{"formula": "Ba4Bi3", "sg": "I-43d, No. 220", "case": "Pb incorporated on the Bi sublattice, substituted fraction x = 1/12", "xc": "r2SCAN", "remark": "doubtful", "density of states N(E) averaged over approximately E_F ± 0.4 eV [states/eV per atom]": 0.654}
{"formula": "rutile-type WO2", "case": "N incorporated on the O sublattice, x_N = 12.5%", "xc": "PBEsol", "density of states N(E) averaged over approximately E_F ± 0.4 eV [states/eV per atom]": 0.338}